clean C54-TiSi2(001) relative to a-HfO2 with a surface coverage of 6.7 OH nm⁻², initial uptake of tetrakis(dimethylamido)hafnium after the inhibitor (dimethylamino)trimethylsilane (100 Pa; a full layer wherever it stays), precursor at 10 Pa by transition-state theory on r2SCAN+rVV10 (no better than guessing on published processes) (remark: this method missed its lab check on sticking probabilities; first steps on ideal surfaces, not a film's selectivity; one patch of a glass that a learned potential made; the limits are for a further step that takes 1 s or no time; the slab has a lower form; this approach missed its lab check on selectivity; uptake on HfO2 is rough; uptake on TiSi2(001) is rough) -> lower limit of log10 of the uptake rate on TiSi2(001) over that on HfO2 (150 °C) -11.4, lower limit of log10 of the uptake rate on TiSi2(001) over that on HfO2 (250 °C) -9.1, upper limit of log10 of the uptake rate on TiSi2(001) over that on HfO2 (150 °C) 1.6, upper limit of log10 of the uptake rate on TiSi2(001) over that on HfO2 (250 °C) 1.5